Relaxed structures from a DFT study of the ligand transfer F* + Al(CH3)3 → CH3* + AlF(CH3)2, which hands CH3 to a top Hf atom (originally bonded to 6 F; already with 2 CH3 in place of as many F) on HfF4(100)

They can include metastable forms and reference structures, such as a clean host or a free molecule. Learned potentials proposed many of the starting structures, and made any amorphous part.

A slab (AlC5F126H15Hf32), relaxed in r2SCAN+rVV10 with the first 54 atoms held:
179
Lattice="12.5099 0 0 -3.1301 12.1119 0 0 0 30" pbc="T T F"
F 6.862 3.337 6
F -0.847 4.198 6.009
F -0.958 9.393 6
F 3.844 10.254 6.009
F 12.185 1.041 6.611
F 3.534 3.062 6.595
F 4.365 7.097 6.611
F 8.224 9.118 6.595
F 9.27 5.714 6.898
F 1.45 11.769 6.898
F 7.005 0.626 7.086
F -0.815 6.682 7.086
F 9.272 3.13 7.294
F 1.452 9.186 7.294
Hf 7.364 2.529 7.61
Hf 10.753 4.718 7.566
Hf -0.456 8.585 7.61
Hf 2.933 10.774 7.566
F 1.586 2.205 8.095
F 6.276 8.261 8.095
F 4.196 5.037 8.199
F 8.885 11.093 8.199
F 5.468 2.561 8.308
F 10.158 8.617 8.308
F 11.482 2.902 8.389
F 3.661 8.958 8.389
Hf -0.117 1.059 8.47
Hf 3.429 3.119 8.461
Hf 4.573 7.115 8.47
Hf 8.118 9.175 8.461
F 7.421 4.031 8.985
F -0.319 5.206 9.028
F -0.399 10.087 8.985
F 4.371 11.262 9.028
F 1.973 4.347 9.243
F 6.662 10.404 9.243
F 10.512 0.708 9.254
F 3.602 1.217 9.28
F 8.157 1.512 9.276
F 6.129 6.044 9.302
F 2.691 6.764 9.254
F 8.292 7.274 9.28
F 0.337 7.568 9.277
F -1.691 12.1 9.302
F 9.638 5.04 9.384
F 1.818 11.096 9.384
F 0.243 1.979 10.409
F 4.248 3.604 10.396
Hf 7.881 5.522 10.368
Hf 1.084 5.927 10.354
F 4.932 8.034 10.409
F 8.938 9.661 10.396
Hf 0.06 11.578 10.368
Hf 5.774 11.983 10.354
F 7.163 0.309 11.432
F 8.66 3.898 11.437
F 6.286 4.601 11.405
F 2.778 5.406 11.422
F -0.654 6.351 11.429
F -1.539 10.657 11.407
F 7.468 11.463 11.43
F 4.663 0.387 11.512
F 2.285 0.921 11.51
F 9.435 1.515 11.508
F 0.614 4.2 11.455
F 9.349 6.44 11.517
F 6.975 6.983 11.51
F 1.631 7.577 11.501
F 0.836 9.969 11.463
F 5.301 10.261 11.456
Hf 0.918 2.271 12.338
F 2.784 3.083 12.349
Hf 4.387 4.428 12.31
Hf 5.609 8.329 12.336
Hf 9.077 10.479 12.308
F 0.005 0.387 12.375
F 4.691 6.45 12.359
F 7.475 9.144 12.354
F 5.167 2.564 12.727
F 11.426 2.566 12.717
F 3.613 8.63 12.719
F 9.864 8.624 12.718
F 10.353 4.748 13.038
Hf 5.955 0.711 13.127
F 7.558 2.059 13.131
Hf 9.425 2.88 13.104
Hf 10.651 6.768 13.132
F -0.256 8.101 13.084
Hf 1.615 8.914 13.115
F 2.513 10.805 13.07
F 0.9 3.618 13.941
F 8.082 4.231 13.943
F 5.697 4.757 13.899
F 5.605 9.685 13.947
F -2.111 10.794 13.909
F 4.032 0.499 14.008
F 9.752 0.956 13.987
F 1.675 1.224 14.01
F 3.181 4.863 13.989
F -0.26 5.779 14.026
F 8.759 6.596 14.032
F 1.906 7.005 13.996
F 6.348 7.289 14.01
F 0.251 10.21 14.007
F 7.888 10.908 14.019
F 4.446 11.841 13.989
F 10.128 3.203 15.022
F 2.354 9.232 15.026
F 6.047 1.482 15.058
Hf 1.45 5.266 15.092
Hf 7.143 5.684 15.093
F -1.715 7.585 15.055
Hf 6.138 11.354 15.072
Hf -0.668 11.706 15.08
F 0.662 0.073 16.009
F 8.351 0.83 16.137
F 2.264 3.622 16.113
F 6.746 3.869 16.116
F 5.413 6.038 16.092
F -0.134 4.402 16.212
F 8.886 5.168 16.189
F 0.545 6.836 16.195
F 6.894 9.686 16.166
F -1.135 9.981 16.222
F 4.558 10.517 16.209
F 1.079 11.207 16.158
F 2.842 5.997 16.404
F 7.588 7.203 16.432
F 2.873 1.087 16.482
F 7.472 12.055 16.453
Hf 6.908 2.008 16.972
F 11.331 2.22 17.036
Hf 10.459 4.083 16.966
Hf -0.907 8.056 16.992
Hf 2.656 10.128 16.97
F 3.589 8.325 17.12
F 6.16 0.09 17.243
F 4.868 2.565 17.174
F 9.572 8.429 17.233
F 8.751 2.934 17.343
F 10.881 6.119 17.264
F 0.947 8.985 17.308
Hf 12.187 0.48 17.831
Hf 2.949 2.611 17.829
Hf 7.621 8.757 17.822
Hf 4.232 6.414 17.959
F 8.609 10.541 18.019
F 0.995 2.23 18.111
F 5.812 7.837 18.077
F 3.212 4.523 18.378
H 6.844 5.329 18.439
H 6.143 10.425 18.539
F -1.811 11.921 18.566
F 6.851 2.017 18.849
F 10.646 4.064 18.834
F 2.8 10.189 18.845
C 5.87 5.273 18.939
F -0.906 8.084 18.871
H 5.681 4.222 19.173
F 11.128 0.733 19.378
F 8.278 7.733 19.447
F 3.425 1.887 19.489
H 2.097 7.192 19.523
C 6.438 9.975 19.508
C 3.171 7.098 19.739
H 6.018 5.766 19.91
H 5.491 9.594 19.897
H 3.483 8.077 20.113
H 6.721 10.882 20.058
H -2.549 10.082 20.437
H 3.267 6.377 20.558
Al 7.727 8.869 20.821
C 9.281 9.931 21.28
H 5.689 7.454 21.506
H 8.997 10.927 21.638
C 6.554 7.889 22.012
H 9.865 9.463 22.078
H 7.087 7.072 22.507
H 6.167 8.536 22.805

A slab (AlC5F126H15Hf32), relaxed in r2SCAN+rVV10 with the first 54 atoms held:
179
Lattice="12.5099 0 0 -3.1301 12.1119 0 0 0 30" pbc="T T F"
F 6.862 3.337 6
F -0.847 4.198 6.009
F -0.958 9.393 6
F 3.844 10.254 6.009
F 12.185 1.041 6.611
F 3.534 3.062 6.595
F 4.365 7.097 6.611
F 8.224 9.118 6.595
F 9.27 5.714 6.898
F 1.45 11.769 6.898
F 7.005 0.626 7.086
F -0.815 6.682 7.086
F 9.272 3.13 7.294
F 1.452 9.186 7.294
Hf 7.364 2.529 7.61
Hf 10.753 4.718 7.566
Hf -0.456 8.585 7.61
Hf 2.933 10.774 7.566
F 1.586 2.205 8.095
F 6.276 8.261 8.095
F 4.196 5.037 8.199
F 8.885 11.093 8.199
F 5.468 2.561 8.308
F 10.158 8.617 8.308
F 11.482 2.902 8.389
F 3.661 8.958 8.389
Hf -0.117 1.059 8.47
Hf 3.429 3.119 8.461
Hf 4.573 7.115 8.47
Hf 8.118 9.175 8.461
F 7.421 4.031 8.985
F -0.319 5.206 9.028
F -0.399 10.087 8.985
F 4.371 11.262 9.028
F 1.973 4.347 9.243
F 6.662 10.404 9.243
F 10.512 0.708 9.254
F 3.602 1.217 9.28
F 8.157 1.512 9.276
F 6.129 6.044 9.302
F 2.691 6.764 9.254
F 8.292 7.274 9.28
F 0.337 7.568 9.277
F -1.691 12.1 9.302
F 9.638 5.04 9.384
F 1.818 11.096 9.384
F 0.243 1.979 10.409
F 4.248 3.604 10.396
Hf 7.881 5.522 10.368
Hf 1.084 5.927 10.354
F 4.932 8.034 10.409
F 8.938 9.661 10.396
Hf 0.06 11.578 10.368
Hf 5.774 11.983 10.354
F 7.153 0.324 11.417
F 8.657 3.891 11.43
F 0.611 4.2 11.449
F 6.284 4.599 11.409
F 2.776 5.404 11.422
F -0.649 6.35 11.433
F -1.529 10.65 11.405
F 7.467 11.46 11.423
F 4.671 0.377 11.51
F 2.288 0.921 11.511
F 9.423 1.502 11.532
F 9.341 6.442 11.522
F 6.971 6.978 11.516
F 1.64 7.582 11.497
F 0.859 9.974 11.467
F 5.294 10.262 11.455
Hf 0.914 2.278 12.335
F 2.782 3.082 12.348
Hf 4.386 4.426 12.316
Hf 5.608 8.325 12.339
F 7.475 9.139 12.35
Hf 9.076 10.479 12.299
F 0.01 0.384 12.358
F 4.685 6.451 12.357
F 5.165 2.562 12.75
F 11.423 2.562 12.711
F 3.612 8.631 12.743
F 9.862 8.625 12.708
F 10.366 4.753 13.006
Hf 5.967 0.704 13.117
Hf 9.426 2.893 13.11
Hf 10.648 6.774 13.138
F -0.257 8.103 13.062
Hf 1.612 8.908 13.114
F 2.521 10.801 13.125
F 7.549 2.083 13.159
F 0.884 3.637 13.933
F 8.095 4.27 13.93
F 5.692 4.766 13.908
F 5.615 9.67 13.942
F -2.116 10.788 13.899
F 4.518 11.852 13.906
F 4.011 0.51 13.971
F 9.766 1.007 14.042
F 1.654 1.235 14.005
F 3.169 4.865 13.983
F 1.893 7.007 13.991
F 6.329 7.272 14.027
F 0.249 10.208 13.992
F 7.882 10.924 13.997
F -0.281 5.794 14.064
F 8.776 6.606 14.065
F 10.143 3.271 15.017
F -1.697 7.629 15.042
Hf -0.671 11.712 15.046
F 6.06 1.354 15.08
Hf 1.444 5.271 15.105
Hf 7.142 5.686 15.114
F 2.308 9.214 15.078
Hf 6.15 11.348 15.067
F 0.667 0.061 15.993
F 2.247 3.602 16.091
F 6.773 3.798 16.05
F 4.449 10.512 16.104
F 1.14 11.239 16.107
F 8.336 0.749 16.194
F 5.438 5.922 16.19
F 0.565 6.901 16.216
F 6.832 9.73 16.181
F -1.071 10.007 16.217
F -0.122 4.439 16.253
F 8.839 5.169 16.254
F 2.865 5.99 16.365
F 7.556 7.253 16.416
F 7.509 12.072 16.422
F 2.871 1.057 16.451
Hf 6.904 1.992 16.968
F 11.353 2.238 17.023
Hf 10.457 4.09 16.979
Hf -0.933 8.081 17.002
Hf 2.634 10.131 16.957
F 4.857 2.524 17.064
F 3.548 8.346 17.142
F 10.86 6.143 17.238
F 9.56 8.508 17.152
F 8.772 2.886 17.317
F 6.16 0.064 17.393
F 0.949 9.072 17.434
Hf 12.188 0.472 17.822
Hf 2.964 2.572 17.795
Hf 7.609 8.748 17.88
Hf 4.191 6.429 17.992
F 1.014 2.214 18.111
F 5.753 7.833 18.058
F 8.566 10.556 18.096
F 3.302 4.457 18.299
H 5.665 10.164 18.323
F -1.804 11.899 18.532
F 6.752 2.259 18.813
F 10.644 4.067 18.842
H 6.691 5.348 18.779
F -0.962 8.109 18.875
F 3.065 10.165 18.924
H 1.681 6.536 19.011
C 5.706 5.432 19.258
C 6.039 10.187 19.347
F 11.152 0.797 19.369
F 3.5 1.797 19.415
F 8.197 7.784 19.382
C 2.628 6.879 19.456
H 6.711 11.007 19.572
H 5.456 4.447 19.659
H 2.47 7.912 19.765
H 6.287 9.237 19.822
H 5.874 6.09 20.123
H 2.768 6.284 20.366
Al 4.28 10.467 20.402
H 6.071 0.548 20.676
H 7.785 0.914 20.66
C 7.051 0.176 20.985
H 4.372 8.02 21.326
C 4.033 9.001 21.666
H 3.002 8.882 22.01
H 7.056 0.184 22.081
H 4.625 9.244 22.558

A slab (AlC5F126H15Hf32), relaxed in r2SCAN+rVV10 with the first 54 atoms held:
179
Lattice="12.5099 0 0 -3.1301 12.1119 0 0 0 30" pbc="T T F"
F 6.862 3.337 6
F -0.847 4.198 6.009
F -0.958 9.393 6
F 3.844 10.254 6.009
F 12.185 1.041 6.611
F 3.534 3.062 6.595
F 4.365 7.097 6.611
F 8.224 9.118 6.595
F 9.27 5.714 6.898
F 1.45 11.769 6.898
F 7.005 0.626 7.086
F -0.815 6.682 7.086
F 9.272 3.13 7.294
F 1.452 9.186 7.294
Hf 7.364 2.529 7.61
Hf 10.753 4.718 7.566
Hf -0.456 8.585 7.61
Hf 2.933 10.774 7.566
F 1.586 2.205 8.095
F 6.276 8.261 8.095
F 4.196 5.037 8.199
F 8.885 11.093 8.199
F 5.468 2.561 8.308
F 10.158 8.617 8.308
F 11.482 2.902 8.389
F 3.661 8.958 8.389
Hf -0.117 1.059 8.47
Hf 3.429 3.119 8.461
Hf 4.573 7.115 8.47
Hf 8.118 9.175 8.461
F 7.421 4.031 8.985
F -0.319 5.206 9.028
F -0.399 10.087 8.985
F 4.371 11.262 9.028
F 1.973 4.347 9.243
F 6.662 10.404 9.243
F 10.512 0.708 9.254
F 3.602 1.217 9.28
F 8.157 1.512 9.276
F 6.129 6.044 9.302
F 2.691 6.764 9.254
F 8.292 7.274 9.28
F 0.337 7.568 9.277
F -1.691 12.1 9.302
F 9.638 5.04 9.384
F 1.818 11.096 9.384
F 0.243 1.979 10.409
F 4.248 3.604 10.396
Hf 7.881 5.522 10.368
Hf 1.084 5.927 10.354
F 4.932 8.034 10.409
F 8.938 9.661 10.396
Hf 0.06 11.578 10.368
Hf 5.774 11.983 10.354
F 7.154 0.327 11.417
F 8.663 3.889 11.424
F 0.61 4.199 11.448
F 6.285 4.598 11.407
F 2.773 5.401 11.422
F -0.649 6.35 11.43
F -1.529 10.651 11.406
F 7.466 11.46 11.424
F 4.671 0.378 11.508
F 2.288 0.92 11.513
F 9.422 1.501 11.532
F 9.342 6.439 11.523
F 6.972 6.978 11.516
F 1.642 7.58 11.501
F 0.86 9.974 11.467
F 5.293 10.263 11.457
Hf 0.913 2.277 12.335
Hf 4.385 4.426 12.314
F 4.682 6.451 12.349
Hf 5.607 8.326 12.339
F 7.474 9.139 12.349
Hf 9.075 10.478 12.301
F 0.009 0.383 12.358
F 2.781 3.081 12.352
F 5.166 2.562 12.747
F 11.423 2.56 12.715
F 3.613 8.632 12.747
F 9.863 8.625 12.705
F 10.374 4.752 13.012
Hf 5.966 0.704 13.116
Hf 9.426 2.893 13.108
Hf 10.651 6.775 13.136
F -0.255 8.106 13.057
Hf 1.612 8.91 13.118
F 2.52 10.801 13.122
F 7.548 2.084 13.167
F 0.882 3.639 13.932
F 8.097 4.286 13.902
F 5.688 4.768 13.901
F 5.615 9.669 13.947
F -2.118 10.788 13.902
F 4.516 11.849 13.908
F 4.006 0.512 13.966
F 9.764 1.004 14.039
F 1.646 1.236 14.011
F 3.165 4.867 13.983
F 1.895 7.013 14.001
F 6.325 7.271 14.02
F 0.248 10.209 13.991
F 7.88 10.92 14.001
F -0.274 5.8 14.061
F 8.784 6.613 14.062
F 10.123 3.264 15.024
F -1.686 7.631 15.04
Hf -0.671 11.713 15.046
F 6.054 1.343 15.079
Hf 1.441 5.271 15.105
Hf 7.145 5.687 15.102
F 2.307 9.224 15.084
Hf 6.147 11.349 15.07
F 0.668 0.051 16.006
F 6.79 3.781 16.005
F 2.234 3.601 16.093
F 4.443 10.518 16.114
F 1.144 11.244 16.106
F 8.331 0.751 16.199
F -0.134 4.441 16.246
F 5.455 5.896 16.192
F 0.572 6.902 16.228
F 6.818 9.741 16.203
F -1.058 10.007 16.218
F 8.829 5.165 16.256
F 2.868 5.982 16.367
F 7.57 7.265 16.381
F 7.509 12.082 16.416
F 2.864 1.05 16.459
Hf 6.889 2 16.959
F 11.352 2.246 17.04
F 4.835 2.558 17.007
Hf 10.447 4.09 16.984
Hf -0.93 8.081 17.004
Hf 2.633 10.14 16.967
F 9.574 8.523 17.147
F 10.853 6.145 17.229
F 3.517 8.345 17.155
F 8.76 2.885 17.336
F 6.143 0.086 17.401
F 0.951 9.088 17.458
Hf 12.178 0.467 17.827
Hf 2.965 2.576 17.79
Hf 7.616 8.726 17.881
Hf 4.19 6.422 17.99
F 5.749 7.814 17.99
F 1.02 2.2 18.12
F 8.547 10.551 18.088
F 3.274 4.463 18.318
H 5.735 10.171 18.419
F -1.83 11.884 18.562
F 6.67 2.345 18.785
F 10.639 4.082 18.847
H 6.684 5.327 18.792
F -0.953 8.087 18.878
F 3.152 10.205 18.923
H 1.719 6.68 19.075
C 5.701 5.439 19.266
F 8.225 7.675 19.316
F 11.113 0.77 19.36
F 3.538 1.779 19.388
C 6.112 10.026 19.432
C 2.702 6.924 19.509
H 5.438 4.47 19.696
H 6.177 9.019 19.835
H 6.836 10.751 19.783
H 2.634 7.956 19.852
H 5.875 6.12 20.112
H 8.075 0.933 20.211
H 2.811 6.289 20.394
Al 4.348 10.524 20.41
C 7.422 0.307 20.822
H 6.426 0.753 20.793
H 4.205 8.206 21.618
C 3.863 9.23 21.786
H 7.781 0.409 21.853
H 2.785 9.179 21.965
H 4.312 9.564 22.728

A slab (C3F125H9Hf32), relaxed in r2SCAN+rVV10 with the first 54 atoms held:
169
Lattice="12.5099 0 0 -3.1301 12.1119 0 0 0 30" pbc="T T F"
F 6.862 3.337 6
F -0.847 4.198 6.009
F -0.958 9.393 6
F 3.844 10.254 6.009
F 12.185 1.041 6.611
F 3.534 3.062 6.595
F 4.365 7.097 6.611
F 8.224 9.118 6.595
F 9.27 5.714 6.898
F 1.45 11.769 6.898
F 7.005 0.626 7.086
F -0.815 6.682 7.086
F 9.272 3.13 7.294
F 1.452 9.186 7.294
Hf 7.364 2.529 7.61
Hf 10.753 4.718 7.566
Hf -0.456 8.585 7.61
Hf 2.933 10.774 7.566
F 1.586 2.205 8.095
F 6.276 8.261 8.095
F 4.196 5.037 8.199
F 8.885 11.093 8.199
F 5.468 2.561 8.308
F 10.158 8.617 8.308
F 11.482 2.902 8.389
F 3.661 8.958 8.389
Hf -0.117 1.059 8.47
Hf 3.429 3.119 8.461
Hf 4.573 7.115 8.47
Hf 8.118 9.175 8.461
F 7.421 4.031 8.985
F -0.319 5.206 9.028
F -0.399 10.087 8.985
F 4.371 11.262 9.028
F 1.973 4.347 9.243
F 6.662 10.404 9.243
F 10.512 0.708 9.254
F 3.602 1.217 9.28
F 8.157 1.512 9.276
F 6.129 6.044 9.302
F 2.691 6.764 9.254
F 8.292 7.274 9.28
F 0.337 7.568 9.277
F -1.691 12.1 9.302
F 9.638 5.04 9.384
F 1.818 11.096 9.384
F 0.243 1.979 10.409
F 4.248 3.604 10.396
Hf 7.881 5.522 10.368
Hf 1.084 5.927 10.354
F 4.932 8.034 10.409
F 8.938 9.661 10.396
Hf 0.06 11.578 10.368
Hf 5.774 11.983 10.354
F 7.167 0.303 11.441
F 0.615 4.199 11.442
F 6.281 4.61 11.416
F 2.776 5.404 11.424
F -0.643 6.349 11.443
F 0.861 9.955 11.436
F -1.515 10.645 11.409
F 7.468 11.463 11.419
F 4.681 0.371 11.496
F 2.295 0.928 11.521
F 9.427 1.521 11.508
F 8.653 3.907 11.455
F 9.363 6.436 11.496
F 6.982 6.984 11.512
F 1.625 7.579 11.5
F 5.298 10.257 11.455
F 0.023 0.381 12.333
Hf 0.915 2.282 12.344
Hf 4.383 4.427 12.32
Hf 5.609 8.326 12.34
Hf 9.089 10.482 12.303
F 2.79 3.083 12.382
F 4.691 6.449 12.36
F 7.472 9.147 12.353
F 5.193 2.573 12.724
F 11.426 2.556 12.708
F 3.602 8.632 12.746
F 9.849 8.615 12.704
F 10.364 4.741 13.048
Hf 5.951 0.705 13.131
Hf 9.429 2.871 13.117
Hf 10.635 6.76 13.118
F -0.286 8.124 13.091
Hf 1.586 8.919 13.091
F 2.506 10.798 13.111
F 7.559 2.034 13.162
F 3.97 0.575 13.909
F 0.879 3.681 13.924
F 5.686 4.757 13.929
F 5.607 9.672 13.942
F -2.099 10.786 13.92
F 9.745 0.961 13.979
F 1.569 1.239 14.046
F 8.075 4.188 13.968
F 3.172 4.898 13.995
F 8.72 6.555 13.987
F 1.888 7.037 13.995
F 6.343 7.277 14.018
F 0.269 10.256 13.959
F 7.901 10.957 13.961
F 4.454 11.798 13.987
F -0.282 5.851 14.091
F 10.186 3.177 15.021
F -1.84 7.594 15.03
F 6.04 1.347 15.092
Hf 1.461 5.301 15.128
Hf 7.149 5.66 15.099
F 2.312 9.213 15.086
Hf 6.17 11.348 15.051
Hf -0.653 11.768 15.08
F 7.069 9.709 16.016
F 1.267 11.338 15.979
F 8.315 0.761 16.147
F 2.205 3.651 16.098
F 5.466 6.114 16.146
F -2.409 11.956 16.131
F 6.736 3.87 16.159
F 8.912 5.13 16.152
F 0.534 7.154 16.222
F -0.741 9.917 16.243
F -0.174 4.596 16.254
F 4.695 10.437 16.257
F 10.665 0.019 16.371
F 2.858 1.13 16.399
F 2.783 6.095 16.413
F 7.663 7.193 16.444
Hf 2.716 10.212 16.814
Hf 6.87 1.993 17.02
Hf 10.464 4.032 16.999
Hf -1.097 8.039 16.964
F 11.499 2.283 17.128
F 9.526 8.826 17.081
F 4.908 2.39 17.177
F 8.781 2.87 17.267
F 10.733 6.188 17.342
F 3.472 8.396 17.268
F 3.181 12.073 17.495
Hf 7.599 8.729 17.795
Hf 12.051 0.295 17.92
Hf 2.826 2.708 17.945
F 3.881 4.514 18.031
Hf 4.305 6.499 18.025
F 5.713 8.225 18.099
F 1.18 1.451 18.209
F 1.554 9.845 18.24
F 7.569 10.624 18.372
H 1.244 5.036 18.483
H 6.99 5.586 18.526
F -2.465 11.028 18.612
F -0.608 8.257 18.751
F 6.934 2.099 18.886
F 10.464 4.117 18.866
C 1.407 4.072 18.98
C 6.076 5.736 19.12
H 0.429 3.64 19.202
F 8.332 7.966 19.346
F 11.151 0.936 19.44
F 3.582 1.933 19.483
H 5.848 4.763 19.566
H 2.111 7.194 19.634
C 3.177 7.013 19.811
H 1.857 4.319 19.95
H 6.361 6.399 19.944
H 3.582 7.944 20.232
H 3.256 6.253 20.594

A slab (AlC5F126H15Hf32), relaxed in r2SCAN+rVV10 with the first 54 atoms held:
179
Lattice="12.5099 0 0 -3.1301 12.1119 0 0 0 30" pbc="T T F"
F 6.862 3.337 6
F -0.847 4.198 6.009
F -0.958 9.393 6
F 3.844 10.254 6.009
F 12.185 1.041 6.611
F 3.534 3.062 6.595
F 4.365 7.097 6.611
F 8.224 9.118 6.595
F 9.27 5.714 6.898
F 1.45 11.769 6.898
F 7.005 0.626 7.086
F -0.815 6.682 7.086
F 9.272 3.13 7.294
F 1.452 9.186 7.294
Hf 7.364 2.529 7.61
Hf 10.753 4.718 7.566
Hf -0.456 8.585 7.61
Hf 2.933 10.774 7.566
F 1.586 2.205 8.095
F 6.276 8.261 8.095
F 4.196 5.037 8.199
F 8.885 11.093 8.199
F 5.468 2.561 8.308
F 10.158 8.617 8.308
F 11.482 2.902 8.389
F 3.661 8.958 8.389
Hf -0.117 1.059 8.47
Hf 3.429 3.119 8.461
Hf 4.573 7.115 8.47
Hf 8.118 9.175 8.461
F 7.421 4.031 8.985
F -0.319 5.206 9.028
F -0.399 10.087 8.985
F 4.371 11.262 9.028
F 1.973 4.347 9.243
F 6.662 10.404 9.243
F 10.512 0.708 9.254
F 3.602 1.217 9.28
F 8.157 1.512 9.276
F 6.129 6.044 9.302
F 2.691 6.764 9.254
F 8.292 7.274 9.28
F 0.337 7.568 9.277
F -1.691 12.1 9.302
F 9.638 5.04 9.384
F 1.818 11.096 9.384
F 0.243 1.979 10.409
F 4.248 3.604 10.396
Hf 7.881 5.522 10.368
Hf 1.084 5.927 10.354
F 4.932 8.034 10.409
F 8.938 9.661 10.396
Hf 0.06 11.578 10.368
Hf 5.774 11.983 10.354
F 7.153 0.326 11.416
F 8.656 3.889 11.428
F 0.611 4.2 11.448
F 6.284 4.599 11.41
F 2.776 5.404 11.421
F -0.65 6.35 11.433
F -1.528 10.649 11.405
F 7.467 11.46 11.423
F 4.671 0.377 11.51
F 2.288 0.92 11.512
F 9.422 1.501 11.533
F 9.34 6.443 11.524
F 6.971 6.977 11.517
F 1.641 7.583 11.496
F 0.86 9.975 11.467
F 5.294 10.262 11.455
Hf 0.914 2.278 12.335
F 2.782 3.082 12.347
Hf 4.385 4.426 12.316
Hf 5.608 8.325 12.339
F 7.475 9.138 12.349
Hf 9.076 10.478 12.299
F 0.01 0.383 12.357
F 4.684 6.451 12.358
F 11.422 2.562 12.711
F 3.612 8.631 12.741
F 9.862 8.625 12.708
F 5.166 2.562 12.753
F 10.367 4.753 13.003
Hf 5.967 0.704 13.117
Hf 9.426 2.894 13.109
Hf 10.648 6.774 13.138
F -0.256 8.103 13.06
Hf 1.612 8.908 13.114
F 2.522 10.801 13.129
F 7.548 2.085 13.162
F 0.883 3.639 13.932
F 8.095 4.276 13.924
F 5.69 4.767 13.911
F 5.615 9.668 13.941
F -2.116 10.789 13.899
F 4.524 11.852 13.899
F 4.01 0.511 13.969
F 9.768 1.01 14.044
F 1.653 1.236 14.006
F 3.169 4.863 13.982
F 1.891 7.004 13.987
F 6.329 7.27 14.029
F 0.248 10.207 13.991
F 7.881 10.924 13.995
F -0.284 5.794 14.068
F 8.78 6.606 14.07
F 10.14 3.276 15.015
F -1.695 7.636 15.04
Hf -0.67 11.713 15.044
F 6.062 1.342 15.083
Hf 1.444 5.272 15.106
Hf 7.142 5.684 15.114
F 2.304 9.208 15.078
Hf 6.15 11.348 15.065
F 0.668 0.062 15.993
F 6.776 3.786 16.04
F 2.247 3.601 16.09
F 4.445 10.512 16.096
F 1.144 11.239 16.104
F 8.338 0.744 16.197
F 5.445 5.908 16.205
F 0.566 6.902 16.216
F 6.829 9.731 16.18
F -1.071 10.01 16.219
F -0.121 4.439 16.254
F 8.832 5.167 16.26
F 2.867 5.99 16.36
F 7.556 7.256 16.414
F 7.511 12.072 16.419
F 2.873 1.054 16.453
Hf 6.905 1.987 16.971
F 11.352 2.24 17.018
Hf 10.456 4.09 16.978
Hf -0.932 8.082 17
Hf 2.633 10.129 16.957
F 4.86 2.516 17.065
F 3.548 8.346 17.141
F 10.858 6.143 17.231
F 9.561 8.509 17.153
F 8.773 2.883 17.319
F 6.163 0.06 17.4
F 0.947 9.074 17.433
Hf 12.187 0.475 17.819
Hf 2.964 2.573 17.793
Hf 7.61 8.75 17.878
Hf 4.192 6.432 17.996
F 1.014 2.217 18.106
F 5.753 7.838 18.054
F 8.566 10.558 18.093
F 3.317 4.456 18.29
H 5.666 10.174 18.317
F -1.807 11.903 18.535
F 6.753 2.262 18.815
F 10.647 4.07 18.841
H 6.671 5.331 18.802
F -0.959 8.101 18.873
F 3.063 10.155 18.923
H 1.664 6.554 18.991
C 5.694 5.453 19.29
C 6.038 10.195 19.343
F 11.146 0.802 19.363
F 3.492 1.804 19.419
C 2.614 6.876 19.446
F 8.19 7.789 19.385
H 6.71 11.014 19.57
H 5.425 4.484 19.717
H 2.47 7.907 19.768
H 6.288 9.243 19.815
H 5.89 6.128 20.136
H 2.74 6.268 20.349
Al 4.279 10.456 20.401
H 6.024 0.503 20.684
H 7.727 0.912 20.659
C 7.014 0.154 20.989
H 4.4 8 21.302
C 4.059 8.976 21.655
H 3.034 8.847 22.013
H 7.023 0.166 22.085
H 4.663 9.215 22.539
